Sn₈AuSb (C222) ((001) plane strained biaxially by -1.6%) was studied in DFT-r2SCAN, where its lattice parameter a equals 6.414 Å, its lattice constant b equals 12.33 Å, its unit cell dimension c equals 6.888 Å, its volumetric mass density equals 7.732 g/cm³, its average distance from each atom to its closest neighbor equals 2.929 Å and its shortest Au–neighbor distance in the first coordination shell equals 2.878 Å.
Within PBE+D3(BJ), Bi2SbTe3 (P3m1) (+2.4% uniaxial strain along [1-100]) is found to have a calculated VBM–CBM gap of 0.00 eV.